* SnPt7Al4 in Cm, close pair: CHGNet 0.3.0 (machine-learned potential) interaction energy of the pair (negative for attraction) 0.146 eV
* tetragonal CoSn4(100) slab in P4/nbm, d_slab = 12.4 Å: PET-OMat-S (machine-learned potential) surface energy 0.70 J/m²